First-principles data

When Sb2SeS2 (R-3m) is calculated with r2SCAN+rVV10, the magnetic moment is 0.00 μB per atom.

When Ba2PdO3 (Immm) is calculated with r2SCAN+rVV10, the magnetic moment is 0.00 μB per atom.

We ran r2SCAN+U on CuPbTlGeO4 (P2_1/c) and found that its magnetic moment is 0.00 μB per atom.

We ran r2SCAN on Rh4Pd6CdSi5 (Pm) and found that its magnetic moment is 0.00 μB per atom.

When NaGa(CN2)2 (Pnma) is calculated with r2SCAN+rVV10, the magnetic moment is 0.00 μB per atom.

When Cu3Sn2Si3P6 (I-43m) is calculated with PBEsol, the magnetic moment is 0.00 μB per atom.

When CdHf3N4 (Pm-3m) is calculated with r2SCAN, the magnetic moment is 0.00 μB per atom.

We ran r2SCAN+rVV10 on Zr2OS3 (P2_1/m) and found that its magnetic moment is 0.00 μB per atom.

When Ta3B2C (Cmmm) is calculated with r2SCAN, the magnetic moment is 0.00 μB per atom.

We ran r2SCAN+D4 on AlSi3Te6 (P312) and found that its magnetic moment is 0.00 μB per atom.

We ran r2SCAN on Sr2NaC6S2 (P3m1) and found that its magnetic moment is 0.00 μB per atom.

When Ca4SnTe5 (C2/m) is calculated with r2SCAN+rVV10, the magnetic moment is 0.00 μB per atom.

We ran r2SCAN+rVV10 on Hg2Mg2Te3I2 (P-4m2) and found that its magnetic moment is 0.00 μB per atom.

We ran r2SCAN on DyFeB4 (P2/m) (remark: 4f moments left out; the magnetic order is undecided) and found that its magnetic moment is 0.08 μB per atom.

When Pb3LaTiNb3O14 (P1) is calculated with r2SCAN, the magnetic moment is 0.00 μB per atom.

When BeMgO2 (I-42d) is calculated with r2SCAN+rVV10, the magnetic moment is 0.00 μB per atom.